| formula | symmetry | system | functional | remark | result |
|---|---|---|---|---|---|
| amorphous In-Ga-O with In:Ga = 1:1 | - | H atom (of a hydroxyl; nearest O at 0.999 and 1.64 Å; its O has Ga at 1.88 Å (which has 4 O), Ga at 2.12 Å (5 O), In at 2.39 Å (6 O)) at interstitial H (charge +1; as a hydroxyl; nearest metals Ga at 2.3 Å, Ga at 2.3 Å, Ga at 2.5 Å, Ga at 2.9 Å and In at 3.2 Å) | r²SCAN | such values missed their lab check, which had only other elements; a learned potential made the glass | quadrupole coupling C_Q of ²H 0.193 MHz; field-gradient asymmetry η 0.04 |
| tetragonal P42/nmc Hf0.5Zr0.5O2 with B substituting 12.5% of the cation sites and charge-compensating vacancies on 3.12% of the O sites | - | stress-free, Hf14Zr14B4O62 SQS supercell, one configuration | r²SCAN | the same calculation in r2SCAN+rVV10 missed its lab check; the tetragonal cell is distorted, and is tetragonal only on average | energy relative to the polar Pca21 phase 79.2 meV per formula unit |
| surface reaction BH2_ads → BH_ads + H_ads on single-crystal Mo(321) | - | - | optB88-vdW//rev-vdW-DF2 | not checked against measurements | reaction energy (each species adsorbed separately) -0.13 eV |
| CH2CHO(ads) on Ir(111) | - | - | rev-vdW-DF2 | - | net Bader charge on the adsorbate -0.30 e; work function change on adsorption (one adsorbate per 1.03 nm²) -0.44 eV; highest harmonic wavenumber of the adsorbate 3100 cm-1 |
| freestanding (101)-oriented HfO2 thin film 8 cation layers thick, cut from the ferroelectric orthorhombic Pca2_1 phase | - | polar along c, each face carrying 4 H2O per 36 Å² cell, with 1 H⁺ fewer on the positive face and 1 more on the negative face | r²SCAN+rVV10 | not checked against measurements | mean Bader charge of H2O bound to no cations (at the polarization's negative face) 0.00 e; mean bond length of H2O bound to 1 cation (at the polarization's negative face) 2.32 Å; mean Bader charge of H2O bound to 1 cation (at the polarization's negative face) 0.00 e |
| Zr-for-Ni substitution at the Σ5 (310)[001] symmetric tilt grain boundary in NiAl of CsCl type | - | substitutional at a Ni site 1.4 Å from the GB plane, one solute per 0.78 nm² | r²SCAN | not checked against measurements | segregation energy from a substitutional site in bulk NiAl (negative if bound) -1.42 eV |
| conversion of aqueous [Fe(C3H3O4)(H2O)5]²⁺ to [Fe(C3H2O4)(H2O)4]⁺ and H⁺ accompanied by loss of one H2O | - | ligand, in any protonation state: malonate | PBE0-D3(BJ)/SMD//B3LYP-D4 with no outer waters and a literature proton hydration energy | the same calculation in ωB97M-V/SMD missed its lab check; the method's mean absolute error on like measurements is 4.1 log units | pKa at 25 °C -4.8 |
| AlN | - | Ce dopant on an Al site, [defect] = 1×10²⁰ cm⁻³, q = +1, ignoring scattering from mobile carriers | PBEsol (partly with r²SCAN force constants) + T-matrix and Boltzmann transport | the same calculation in r2SCAN missed its lab check on dopants that give free carriers; the defect's scattering is probably a little low | mean phonon-defect scattering rate from the force-constant change alone (2 THz) 3.5 ns⁻¹; mean phonon-defect scattering rate from the force-constant change alone (3 THz) 37 ns⁻¹; mean phonon-defect scattering rate from the force-constant change alone (4 THz) 300 ns⁻¹; mean phonon-defect scattering rate from the force-constant change alone (6 THz) 120 ns⁻¹; mean phonon-defect scattering rate from the force-constant change alone (8 THz) 100 ns⁻¹; mean phonon-defect scattering rate from the force-constant change alone (12 THz) 41 ns⁻¹ |
| HCl-adsorbed InP(110) (surface density 8.2 HCl nm⁻², no preadsorbed species) | - | 1.47 nm² surface cell | r²SCAN+rVV10 | a rebuilt layer, which a real surface needn't reach | number of broken back bonds in the cell 8 |
| LaF3(0001) | - | reaction La(Me2amd)2* + F* → La vacancy + LaF(Me2amd)2(g) (Me2amd = N,N'-dimethylacetamidinate) at a top La atom (originally bonded to 9 F), 1.33 nm² cell | ωB97M-V//r²SCAN+rVV10 | not checked against measurements; a state may be metastable | desorption energy of the etch product 5.82 eV |
| one Bi atom on free-standing monolayer GaS with one S vacancy in the upper face | - | where it lands from above, in a periodic sheet of 63 atoms | r²SCAN+rVV10 | - | highest filled level relative to the vacuum (on the atom's side) -5.90 eV; lowest empty level relative to the vacuum (on the atom's side) -5.30 eV |
| ZrO2 | P42/nmc, no. 137 | tetragonal structure, in shear on (011) along [100], other stresses relaxed | GGA-PBEsol | - | true shear stress (at 1.4% shear strain) 0.97 GPa; true shear stress (at 2.4% shear strain) 1.52 GPa; true shear stress (at 3% shear strain) 1.72 GPa; true shear stress (at 3.5% shear strain) 1.85 GPa; true shear stress (at 3.9% shear strain) 1.85 GPa; true shear stress (at 4.4% shear strain) 1.70 GPa |